First-principles data

| Formula | Symmetry | Method | Average volume per atom [Å^3/atom] |
|---|---|---|---|
| RaAlGeH | P3m1 | r2SCANh | 23 |